## gas-phase reaction Hf(N(CH3)2)4 → Hf(N(CH3)2)3 + N(CH3)2
a collision-limit estimate on r2SCAN-D4//PBE0-D3(BJ) with Lindemann falloff results
remark: not checked against measurements
log10 of an upper bound on the rate constant in s⁻¹ (300 °C, in 100 Pa of N2): -13.4

## the gas-phase dissociative electron attachment e⁻ + AlClBr2 → AlBr2 + Cl⁻
r2SCAN-D4//ωB97X-D3(BJ) results
remark: not checked against measurements
thermochemical threshold energy at 0 K: 1.22 eV

## 3C-silicon carbide in F$\bar{4}$3m, #216, iron dopant on a silicon site, in its lowest form at each charge
DFT-HSE06 results
remark: not checked against measurements
relaxation volume (charge 0): 3.3 Å³
slope of the formation energy with tensile biaxial strain in the (001) plane (charge 0): -63 meV/%
slope of the formation energy with tensile strain under uniaxial stress along [110] (charge 0, minimum over orientations): -56 meV/%
slope of the formation energy with tensile strain under uniaxial stress along [110] (charge 0, maximum over orientations): -10 meV/%

## a-Si$_3$N$_4$ surface bearing 4.3 NH$_2$ groups and 4.3 NH groups per nm², reaction N-H* + Mo(NtBu)2(NMe2)2 → N-Mo(NtBu)(NHtBu)(NMe2)2* (Mo(NtBu)2(NMe2)2 = bis(tert-butylimido)bis(dimethylamido)molybdenum), 2.33 nm² cell
ωB97M-V//r2SCAN+rVV10 results
remark: r2SCAN+rVV10 missed its lab check on barriers; a lower path may exist; its edge-sharing tetrahedra may be unusually reactive; one patch of a glass that a learned potential made; the slab has a lower form
activation barrier (from the adsorbed state): 1.69 eV
transition-state energy (relative to the separated reactants): 0.48 eV